DFT results

rhombohedral cadmium metastannate
functional: Boltzmann equation in the hybrid HSE06
HSE06 BTE fraction of phonon thermal conductivity arising from intermode tunneling at 300 K: 3.44 %
κ_L,max/κ_L,min at 300 K (HSE06, BTE): 1.45
lattice contribution to the thermal conductivity at 300 K, minimized over direction (Boltzmann equation, HSE06 hybrid functional): 5.75 W/m·K
HSE06 mean relative line width of the phonon modes at 300 K from the Peierls-Boltzmann equation: 1.78 %
directionally averaged HSE06 κ_L at 300 K: 7.47 W/m·K

magnesium hydroxyfluoride (Pnma, orthorhombic)
functional: Boltzmann equation in the hybrid HSE06
HSE06 BTE fraction of phonon thermal conductivity arising from intermode tunneling at 300 K: 7.46 %
κ_L,max/κ_L,min at 300 K (HSE06, BTE): 2.08
lattice contribution to the thermal conductivity at 300 K, minimized over direction (Boltzmann equation, HSE06 hybrid functional): 6.19 W/m·K
HSE06 mean relative line width of the phonon modes at 300 K from the Peierls-Boltzmann equation: 5.39 %
mean phonon thermal conductivity at 300 K from Boltzmann transport with the HSE06 hybrid functional: 8.80 W/m·K
directionally averaged HSE06 κ_L at 300 K with 20 nm grains: 5.01 W/m·K

Al4LaO12Pr3 (R32, rhombohedral)
functional: Boltzmann equation in the hybrid HSE06
HSE06 BTE fraction of phonon thermal conductivity arising from intermode tunneling at 300 K: 14.62 %
κ_L,max/κ_L,min at 300 K (HSE06, BTE): 1.40
lattice contribution to the thermal conductivity at 300 K, minimized over direction (Boltzmann equation, HSE06 hybrid functional): 6.29 W/m·K
HSE06 mean relative line width of the phonon modes at 300 K from the Peierls-Boltzmann equation: 2.48 %
directionally averaged HSE06 κ_L at 300 K: 7.1 W/m·K

CdCu2O4 (I41/a, tetragonal)
functional: Boltzmann equation in the hybrid HSE06
HSE06 BTE fraction of phonon thermal conductivity arising from intermode tunneling at 300 K: 5.45 %
κ_L,max/κ_L,min at 300 K (HSE06, BTE): 1.48
lattice contribution to the thermal conductivity at 300 K, minimized over direction (Boltzmann equation, HSE06 hybrid functional): 6.08 W/m·K
HSE06 mean relative line width of the phonon modes at 300 K from the Peierls-Boltzmann equation: 1.58 %
directionally averaged HSE06 κ_L at 300 K: 7 W/m·K

HfK2Te3 (C2/m, monoclinic)
functional: Boltzmann equation in the hybrid HSE06
HSE06 BTE fraction of phonon thermal conductivity arising from intermode tunneling at 300 K: 20.20 %
κ_L,max/κ_L,min at 300 K (HSE06, BTE): 1.63
lattice contribution to the thermal conductivity at 300 K, minimized over direction (Boltzmann equation, HSE06 hybrid functional): 0.51 W/m·K
HSE06 mean relative line width of the phonon modes at 300 K from the Peierls-Boltzmann equation: 5.02 %
directionally averaged HSE06 κ_L at 300 K: 0.70 W/m·K

N2S3Y4 (C2/m, monoclinic)
functional: Boltzmann equation in the hybrid HSE06
HSE06 BTE fraction of phonon thermal conductivity arising from intermode tunneling at 300 K: 1.59 %
κ_L,max/κ_L,min at 300 K (HSE06, BTE): 2.08
lattice contribution to the thermal conductivity at 300 K, minimized over direction (Boltzmann equation, HSE06 hybrid functional): 6.44 W/m·K
HSE06 mean relative line width of the phonon modes at 300 K from the Peierls-Boltzmann equation: 1.04 %
mean phonon thermal conductivity at 300 K from Boltzmann transport with the HSE06 hybrid functional: 8.94 W/m·K
directionally averaged HSE06 κ_L at 300 K with 20 nm grains: 3.13 W/m·K

GaN2Y (Pmc21, orthorhombic)
functional: Boltzmann equation in the hybrid HSE06
HSE06 BTE fraction of phonon thermal conductivity arising from intermode tunneling at 300 K: 1.00 %
κ_L,max/κ_L,min at 300 K (HSE06, BTE): 1.72
lattice contribution to the thermal conductivity at 300 K, minimized over direction (Boltzmann equation, HSE06 hybrid functional): 12.06 W/m·K
HSE06 mean relative line width of the phonon modes at 300 K from the Peierls-Boltzmann equation: 1.40 %
directionally averaged HSE06 κ_L at 300 K: 17.4 W/m·K

silver indium sulfide (Pna21, orthorhombic)
functional: Boltzmann equation in the hybrid HSE06
HSE06 BTE fraction of phonon thermal conductivity arising from intermode tunneling at 300 K: 6.47 %
κ_L,max/κ_L,min at 300 K (HSE06, BTE): 1.21
lattice contribution to the thermal conductivity at 300 K, minimized over direction (Boltzmann equation, HSE06 hybrid functional): 1.36 W/m·K
HSE06 mean relative line width of the phonon modes at 300 K from the Peierls-Boltzmann equation: 2.67 %
directionally averaged HSE06 κ_L at 300 K: 1.5 W/m·K